Computed values

Ca2Ir2In (space group Immm) was studied in DFT (r2SCAN) (remark: metallic, and in good metals electrons carry most of the heat), where its Pugh's ratio B/G equals 2.27, its speed of longitudinal sound waves equals 4.05 km/s, its S-wave velocity VS equals 2.13 km/s, its vm equals 2.38 km/s, its ΘD equals 253 K and its glass limit of κ_lat equals 0.59 W m⁻¹ K⁻¹.

AcCCl (space group C2/m) was studied in hybrid DFT (HSE06), where its theoretical E_gap equals 0.00 eV.

Within r2SCAN+rVV10, NbV2Se2S4 (space group P3m1) is found to have a Fermi-level density of states of 0.18 per eV per atom.

Within r2SCAN shifted to the HSE06 gap, Cu2ZrTeSe2 (space group C2/m) is found to have a zero-frequency electronic refractive index of 3.35, an ε_inf of 11.2, an optical constant n at 589 nm of 4.19, a birefringence in the long-wavelength limit of 0.127, a birefringence at 589 nm of 1.160 and a direct absorption edge (α = 1 μm⁻¹) of 1.03 eV.

Within DFT (r2SCAN), MnPd3Pt3 (space group R-3) (remark: metallic, and in good metals electrons carry most of the heat) is found to have a Pugh's ratio B/G of 3.07, a speed of longitudinal sound waves of 4.40 km/s, a S-wave velocity VS of 2.09 km/s, a vm of 2.36 km/s, a ΘD of 284 K and a glass limit of κ_lat of 0.79 W m⁻¹ K⁻¹.

NiPtS4 (space group C2/m) was studied in r2SCAN+rVV10, where its theoretical band gap in the presence of spin-orbit coupling equals 0.00 eV.

NaAg2AsCl6 (space group R3) was studied in r2SCAN+rVV10, where its volume per atom equals 23.5 Å3/atom.

C6H4O2NCl (space group P-1) was studied in r2SCAN+rVV10, where its H–O nearest-neighbor distance equals 1.01 Å, its C–H nearest-neighbor distance equals 1.08 Å, its C–O nearest-neighbor distance equals 1.23 Å, its C–N nearest-neighbor distance equals 1.32 Å, its closest C–C contact distance equals 1.38 Å and its C–Cl nearest-neighbor distance equals 1.74 Å.

Within DFT (r2SCAN), SrBi2O3(TeO3) (space group R3) is found to have a formation energy relative to the convex hull of 106 meV/atom, an atomization energy per atom of 4.16 eV per atom, a volumetric mass density of 6.92 g/cc and a SOC-corrected formation energy of -1.495 eV per atom.

Y6ZnAl5 (space group Cmmm) was studied in DFT (r2SCAN), where its stiffness matrix element C11 equals 144 GPa, its stiffness matrix element C12 equals 1.7 GPa, its stiffness matrix element C13 equals 54.3 GPa, its stiffness matrix element C22 equals 143 GPa, its stiffness matrix element C23 equals 53.6 GPa and its stiffness matrix element C33 equals 91.6 GPa.

MoFeAl (space group I4mm) was studied in DFT (r2SCAN) (remark: metallic, and in good metals electrons carry most of the heat), where its Pugh's ratio B/G equals 1.67, its speed of longitudinal sound waves equals 6.51 km/s, its S-wave velocity VS equals 3.76 km/s, its vm equals 4.17 km/s, its ΘD equals 522 K and its glass limit of κ_lat equals 1.4 W m⁻¹ K⁻¹.

Cs8Br3Cl4F (space group C2/m) was studied in r2SCAN + spin-orbit coupling, where its valence-band spin splitting Δv equals 0.00 meV, its VB spin-splitting coefficient α equals 0.00 eV Å, its spin-splitting energy ΔE (CB) equals 0.00 meV and its spin-splitting parameter α of the conduction band equals 0.00 eV Å.

Within DFT (r2SCAN), Ti2MnNiPt2Al2 (space group P-4m2) is found to have a quadrupole asymmetry parameter for nickel of 0.00, a Ni NQCC (absolute value) of 0.284 MHz, a position of the highest-frequency peak in the nickel NQR spectrum of 0.142 MHz, an electric field gradient (EFG) Vzz at aluminum nuclei of -0.41 ×10²¹ V/m², a quadrupole asymmetry parameter for aluminum of 0.86 and an Al NQCC (absolute value) of 1.45 MHz.

Within r2SCAN+U, CaLaCuFeO6 (space group Pc) is found to have a B0 of 165 GPa.

Ba2InTaS6 (space group P21/c) was studied in r2SCAN+rVV10, where its energy separation between the two highest valence bands equals 0.00 eV.

CuU2Si2O10(OH)2·6H2O (space group P-1) was studied in DFT (r2SCAN), where its site-resolved magnetic moment (Cu) equals 0.73 μ_B.

Sc8AsSe4S3 (space group R-3m) was studied in DFT (r2SCAN), where its S NQCC (absolute value) equals 0.977 MHz and its position of the highest-frequency peak in the sulfur NQR spectrum equals 0.491 MHz.

Within DFT (r2SCAN), ErMoC2 (space group Pnma) is found to have a Fermi-level density of states of 0.35 per eV per atom.

Within r2SCAN+U, Na2NiPdF8 (space group Cmmm) is found to have a Ni NQCC (absolute value) of 57.9 MHz and a position of the highest-frequency peak in the nickel NQR spectrum of 29.0 MHz.

MgIn6WO12 (space group P-1) was studied in r2SCAN+U, where its elastic shear modulus equals 63.4 GPa, its modulus of elasticity in tension equals 168 GPa, its Poisson's ratio equals 0.33, its volumetric mass density equals 7.17 g/cc, its hydrostatic bulk modulus equals 158 GPa and its universal elastic anisotropy index equals 0.46.

Mo4ZnGeC2 (space group P-6m2) was studied in DFT (r2SCAN), where its average imaginary part of the interband relative permittivity (800–2500 nm) equals 35.

Within DFT (r2SCAN), Y3CuZn (space group Cmcm) is found to have an Y 4d partial density of states at the Fermi level per eV per Y atom of 0.88, a Cu 3d partial density of states at the Fermi level per eV per Cu atom of 0.13 and a Zn 3d partial density of states at the Fermi level per eV per Zn atom of 0.014.

Within r2SCAN+U, Cu3ZnMn4O12 (space group Im-3) is found to have a formation energy relative to the convex hull of 86 meV/atom and a volumetric mass density of 6.04 g/cc.

Within DFT (r2SCAN), Sr3CaNb2O9 (space group P21/c) is found to have a B0 of 131 GPa.